{"compound": "GdBiO₂Br₂", "space_group": "P4mm", "method": "r2SCAN+rVV10", "electron effective mass [m_e]": 0.30}
{"compound": "Sr(VO)2(AsO4)2", "space_group": "P212121", "method": "r2SCAN+U", "electron effective mass [m_e]": 3.00}
{"compound": "sodium silver indium fluoride NaAg₂InF₈", "space_group": "I422", "method": "r2SCAN", "electron effective mass [m_e]": 36.00}
{"compound": "C₁₃H₁₀CrO₅S", "space_group": "P1̄", "method": "r2SCAN+rVV10", "electron effective mass [m_e]": 11.00}
{"compound": "rubidium plutonium oxide Rb₅PuO₄", "space_group": "P1̄", "method": "r2SCAN+rVV10", "electron effective mass [m_e]": 0.45}
{"compound": "potassium strontium niobium selenide KSrNbSe₄", "space_group": "P2₁/m", "method": "r2SCAN+rVV10", "electron effective mass [m_e]": 1.20}
{"compound": "cesium rubidium uranium chloride CsRb₂UCl₆", "space_group": "P2₁/c", "method": "r2SCAN+U", "electron effective mass [m_e]": 0.53}
{"compound": "lanthanum titanium sulfide La₆Ti₃S₁₄", "space_group": "P3", "method": "r2SCAN", "electron effective mass [m_e]": 9.30}